First-principles data

B3PW91 run on Cd2SnSe3S [Cm], uniaxial [001] strain of +1.2% finished: computed smallest direct gap = 2.436 eV
MGGAC run on C7H7NO2S4 [P21/c] finished: computed smallest direct gap = 1.828 eV
HSE06 run on 8H-ZnS, -2.4% (11-20) biaxial strain finished: computed smallest direct gap = 3.366 eV, energy relative to the unstrained cell = 10.19 meV/atom, mean in-plane stress, positive in tension = -3.211 GPa; vs experiment: unstrained ZnS (8H, P63mc): band gap 3.83 eV
HSE06 run on La2Hf2O7 [P21] finished: computed smallest direct gap = 5.874 eV